Calculated properties

Task: estimate the PET-OMAD-S (machine-learned potential) result for CuAlSnSe4 (I-4) (-2% biaxial strain in the (001) plane) (remark: without LO-TO splitting).
Answer: highest zone-center phonon frequency 356 cm-1

Task: estimate the LDA result for NbAlO₄ (No. 109).
Answer: calculated band gap 1.86 eV